First-principles data

With r2SCAN, we obtain for molybdenum impurity atoms dissolved in NbSi2 in P6_222 (rich limits set by the pure elements or spontaneous vacancies, ignoring other compounds) (remark: not checked against measurements) an equilibrium activation energy for diffusion by the interstitial mechanism, relative to its most stable site (Nb-rich limit) of 5.07 eV and an equilibrium activation energy for diffusion by the interstitial mechanism, relative to its most stable site (Si-rich limit) of 6.67 eV.
With r2SCAN, we obtain for an O atom (bonded to 1 In and 2 Zn at 1.88 to 2.07 Å) in amorphous oxide of In and Zn in the atomic ratio 1:2 (defect-free, quenched sample 6) (remark: such values missed their lab check; a learned potential made the glass) a ¹⁷O quadrupole coupling C_Q (eQV_zz/h) of 3.99 MHz and an asymmetry parameter of the nuclear quadrupole interaction of 0.42.
With HSE06 on r2SCAN geometries, we obtain for an O atom (bonded to 1 In and 2 Ga; 2.97 Å from the defect) at an O vacancy holding two H (charge 0; as two H on metals; the missing O was bonded to 2 In and 1 Ga; nearest metals Ga at 1.9 Å, Ga at 2.7 Å, In at 2.9 Å, Ga at 3.2 Å and In at 3.3 Å) in amorphous oxide of In and Ga in the atomic ratio 1:2 (remark: such values missed their lab check; a learned potential made the glass) a ¹⁷O quadrupole coupling C_Q (eQV_zz/h) of 4.30 MHz.
With B3LYP-D4/C-PCM, we obtain for the third transition state (TS3) for H2O2 cleaving the Hf-O bond of the Hf(OH)2F-OHf(OH)3 cluster model of HfO2 in aqueous solution, with the O-O bond of H2O2 retained (3 further explicit waters, etchant at 1 mol/L, a path on which the metal first binds the new group; at this point: H transfer) a distance between the central Hf and the leaving O of 2.165 Å and an imaginary frequency magnitude of 393 cm-1.
With rev-vdW-DF2, we obtain for SiH2CH3 adsorbed on the I-precovered Si-terminated C54-TiSi2(111) surface (5.9 I/nm²) (1.36 nm² cell) (remark: this method missed its lab check on clean surfaces; the surface itself rearranges; the layer has a lower arrangement that the search missed) a formation energy referenced to gas-phase CH4, SiH4 and H2 of -0.09 eV and a change in adsorption energy relative to the clean surface (positive = weaker binding) of 0.19 eV.
With RPA@PBEsol//r2SCAN+rVV10, we obtain for the reaction HBr(g) → HBr(surface, split or whole) on SrO-ended tetragonal SrTiO3(001) after HBr adsorption at 7.4 per nm² on the bare surface (1.21 nm² cell) (remark: not checked against measurements; a rebuilt layer, which a real surface needn't reach) a mean differential reaction energy over the range from zero to this coverage of -1.88 eV.
Calculations on an ordered monolayer of the phosphonic acid C6H2F5O3P (R-PO(OH)2 → RPO3H* + H*, R = pentafluorophenyl, H* on a surface anion) on bare rutile SnO2(110) (1.86 molecules per nm², 2 per cell) with optB88-vdW on rev-vdW-DF2 geometries (remark: this kind of calculation missed its lab check; sensitive to the slab's thickness; such changes were mostly too negative; protons moved, so the layer isn't quite the equation's product) yield a ΔWF upon coating (vacuum-level offset, band bending not included) of -0.03 eV.
Calculations on N on O's site near the interface of amorphous Al2O3 on amorphous InGaZn4O7 (5.2 Å into the amorphous Al2O3 from interface 1, at a site bonded to 3 Al) with HSE06 (remark: one site in one model; this method missed its lab check) yield a +1/-1 trap level above the valence band edge of amorphous InGaZn4O7 of 2.08 eV, a conduction band minimum of amorphous InGaZn4O7 minus the (+1/-1) charge transition level of 0.40 eV, a +1/-1 trap level above the valence band edge of amorphous Al2O3 of 2.22 eV and a conduction band minimum of amorphous Al2O3 minus the (+1/-1) charge transition level of 3.21 eV.
Calculations on cleavage through a sheet of Sc on Rh sites in the (111) plane of Rh in Fm-3m (4.0 Sc per nm² or 1 per 4 primitive cells of the plane, neutral cell, cut between atomic planes 2.19 Å apart) with r2SCAN (remark: r2SCAN probably overstates the clean faces' magnetism) yield a largest site magnetic moment with the two halves moved rigidly far apart of 0.42 μ_B.
With r2SCAN, we obtain for a Hf atom (bonded to 6 O at 2.05 to 2.25 Å; 2.2 Å from the defect's centre; 5.1 Å into the monoclinic HfO2(010) from the electrode's outer plane) at an O vacancy (4.0 Å into the monoclinic HfO2(010) from the electrode's outer plane) in a stack of monoclinic-phase HfO2(010) between two Mo(110) electrodes (remark: one small model of the interface) a q_Bader(Hf) in the ground state of 2.44 e.
With LDA, we obtain for TiO2 (anatase, 16 f.u.) with V on 1 of the Ti sites and N on 1 of the O sites (lowest arrangement found, stress-free, space group Pm, the ideal anatase cell's axes a ≤ b) (remark: the same calculation in PBEsol on the r2SCAN+rVV10 structure missed its lab check) an optical dielectric constant ε_opt (E ∥ a) of 7.07, a relative permittivity at optical frequencies for E ∥ b of 7.01 and an optical dielectric constant along the c axis of 6.48.
Calculations on the band of the bend of CH bonded to two C and Hf (mixed with the C-C stretch of CH bonded to two C and Hf; the 4th highest in wavenumber of 6 such; 4 modes per cell) at the reacting site before the step O-Hf(C5H5)2Cl* + H2O → O-Hf(C5H5)2(OH)* + HCl (earlier: HfCp2Cl2 binds at O-H and loses Cl as HCl) on α-cristobalite SiO2(101) with a single-silanol density of 4.9 nm⁻² (1.6 nm² cell) with rev-vdW-DF2 (remark: not checked against measurements) yield an infrared band strength per cell for out-of-plane polarisation of 15 km/mol.
Calculations on a vacancy of As next to interstitial H in zinc-blende AlAs in F-43m (charge -1, Cs symmetry, local vibrational mode: the highest of 5, mainly a stretch of Al-H) with r2SCAN (remark: rough, as the stretch pulls hard on its neighbours) yield a wave number within the harmonic approximation of 1718 cm-1, a harmonic mode frequency ω (64-site supercell, Brillouin zone sampled at one point) of 1708 cm-1 and a harmonic LVM frequency ω after D-for-H substitution at the defect of 1227 cm-1.
Calculations on As-site N at the 90° Ga-core Shockley partial in GaAs in F-43m (Burgers vector 1/6⟨112⟩, line along ⟨110⟩, glide plane (111), core structure: glide set, with the double-period reconstruction, one defect per 16.0 Å of line) with r2SCAN (remark: this method missed its lab check in Si) yield a binding energy to the dislocation in charge state 0 (positive = attractive) of 0.59 eV.
Calculations on the reactant complex of the gas-phase protolysis Cu(P(CH3)3)Cp + HCOOH → Cu(P(CH3)3)(HCOO) + CpH (singlet) with PW6B95-D3(BJ)//ωB97X-D3(BJ) (remark: not checked against measurements) yield an enthalpy relative to the separated reactants at 298 K of -32.5 kJ mol⁻¹.
With HSE06 (partly with r2SCAN force constants) + T-matrix and Boltzmann transport, we obtain for a W substitutional on Ga in beta-Ga2O3 in C2/m (octahedral Ga site, charge +2, 1 unpaired electron, no free-carrier scattering, 1e20 defects/cm³, averaged over directions) (remark: the same calculation in r2SCAN missed its lab check on dopants that give free carriers; the defect's scattering is probably a little low; leaves out scattering by the defect's spin or reorientation) a phonon thermal conductivity at 200 K of 19.3 W/m·K, a phonon thermal conductivity at 400 K of 9.83 W/m·K and a phonon thermal conductivity at 600 K of 6.75 W/m·K.